Within rev-vdW-DF2, W2S3Te (P2/m) is found to have an electron effective mass m* of 0.56 m₀.
Within DFT-r2SCAN, Ti2Pd2AlSb (I-42d) (remark: doubtful) is found to have an electron effective mass m* of 0.94 m₀.
Within v2-sregTM, CdHg2S3 (Cmc21) (remark: doubtful: the gap is so narrow that the bands may be inverted) is found to have an electron effective mass m* of 0.04 m₀.
Within r2SCAN+D3(BJ), a two-dimensional (2D) nanosheet of Ca2CdI6 (P-31m) (thickness 1 layer) is found to have an electron effective mass m* of 0.82 m₀.
RbKCdSi (Amm2) was studied in DFT-r2SCAN, where its electron effective mass m* equals 0.55 m₀.
A sheet of Janus SnSSe (P3m1) (5 layers) was studied in r2SCAN+D3(BJ), where its electron effective mass m* equals 0.35 m₀.
Within DFT-PBEsol, Ca2Bi2O4IBr (Pm) is found to have an electron effective mass m* of 0.63 m₀.
Within r2SCAN+D4, Rb3AuI2 (I4/mmm) is found to have an electron effective mass m* of 0.60 m₀.
RbSr2BiO5 (Immm) was studied in DFT-PBEsol, where its electron effective mass m* equals 0.54 m₀.
Within mBEEF, Hf3S2Se2Te2 (C2) is found to have an electron effective mass m* of 0.51 m₀.
Within DFT-PBEsol, CdS (Cm) is found to have an electron effective mass m* of 0.11 m₀. When CdS (P63mc) is measured, the electron mass is 0.21 m_e (average weighted mass).
Within DFT-PBEsol, Ca4Cu3AgTe4F4 (I-42m) is found to have an electron effective mass m* of 0.23 m₀.
Within DFT-PBEsol, NbCoPb (F-43m) is found to have an electron effective mass m* of 1.35 m₀.
Within DFT-HSE06, BaCuO4 (P-1) is found to have an electron effective mass m* of 2.33 m₀.
Within DFT-r2SCAN, CuCdGaS3 (Cm) is found to have an electron effective mass m* of 0.14 m₀.
BaSrCa4O6 (C2/m) was studied in DFT-r2SCAN (remark: doubtful), where its electron effective mass m* equals 0.65 m₀.
Cs2Sn2Bi2I3Br9 (P1) was studied in DFT-r2SCAN, where its electron effective mass m* equals 0.76 m₀.
Within DFT-r2SCAN, GaAl2P3 (Cc) (remark: doubtful) is found to have an electron effective mass m* of 0.33 m₀.
A two-dimensional (2D) nanosheet of UB2O6 (C2/c) (2-layer slab) was studied in r2SCAN+D3(BJ) (remark: doubtful), where its electron effective mass m* equals 7.65 m₀.
Within DFT-PBEsol, L-LiTa3O8 is found to have an electron effective mass m* of 1.67 m₀.
Cd2Sn2P3Sb (C2) was studied in DFT-r2SCAN, where its electron effective mass m* equals 0.04 m₀.
Within HLE16, MgPb3S2Se2 (R3m) is found to have an electron effective mass m* of 0.37 m₀.
Be2Zn2Te3Se (Pm) was studied in DFT-PBEsol, where its electron effective mass m* equals 0.34 m₀.
CdAl4Sb4S (R3m) was studied in DFT-r2SCAN, where its electron effective mass m* equals 0.17 m₀.
A two-dimensional (2D) nanosheet of Hf3TiS4Se4 (Cm) (thickness 1 layer) was studied in MVS, where its electron effective mass m* equals 0.54 m₀.
MgLi2SiSe2S2 (C2) was studied in optB88-vdW, where its electron effective mass m* equals 0.27 m₀.
Within PBEsol+D3, a two-dimensional (2D) nanosheet of InGaSe2 (C2/m) (thickness 1 layer) is found to have an electron effective mass m* of 0.16 m₀.
A two-dimensional (2D) nanosheet of LiH2N (C2/c) (3-layer slab) was studied in r2SCAN+D3(BJ), where its electron effective mass m* equals 0.57 m₀.
Sc2Te3 (P21/m) was studied in MS1 (remark: doubtful), where its electron effective mass m* equals 0.61 m₀.
Within DFT-r2SCAN, HgAl2Te2Se2 (P1) is found to have an electron effective mass m* of 0.18 m₀.
Within mBEEF, Cd2HgS2Se (Imm2) is found to have an electron effective mass m* of 0.10 m₀.
SnPb5O8 (P2/m) was studied in DFT-r2SCAN, where its electron effective mass m* equals 0.48 m₀.